According to hybrid DFT (HSE06), triclinic Cs2Rb2AgAu3S2Se2 (P1) (remark: doubtful: the cells may differ in a second way, such as a distortion that only some of them made, so their differences needn't come from the stated change) has an energy of mixing from CsRbAg2SSe and CsRbAu2SSe in the Amm2 structure of -5.774 meV/atom.